When GdAgSe2 (space group I4_1md) is calculated with HSE12, the magnetization M is 1.75 μB/atom.
When CoNi2 (space group C2/m) is calculated with DFT-PBEsol, the magnetization M is 0.96 μB/atom.
We ran HSEsol on Sc3CrHf3N8 (space group R-3m) and found that its magnetization M is 0.19 μB/atom.
When Pt3Ni4Cu (space group I4/mmm) (at 5 GPa) is calculated with HISS, the magnetization M is 0.51 μB/atom.
We ran B1WC on Sr2CuF6 (space group Cmce) and found that its magnetization M is 0.11 μB/atom.
We ran DFT-PBEsol on IrCo3Ag (space group R3m) and found that its magnetization M is 1.02 μB/atom.
We ran N12 on Mn3FeNi12 (space group Im-3m) and found that its magnetization M is 1.16 μB/atom.
We ran r2SCAN+rVV10 on CaMgMn4O10 (space group Amm2) (remark: not the ground state) and found that its magnetization M is 0.75 μB/atom.